Compound & Space group & System & Theory & Calculated lowest direct band-gap energy E_dir [eV] \\
\hline
Mg3BN3 & P63/mmc & - & revM06 & 4.285 \\
scandium gallium aluminum nitride Sc2GaAlN4 & P4/mmm & under biaxial strain of +2.4% in the (001) plane & r2SCAN50 & 4.723 \\
RbTlO2 & R3m & on the lattice of KTlO2 & DD-RSH-CAM & 3.265 \\
AlSBr & C2/m & - & HSE06+D3(BJ) & 4.320 \\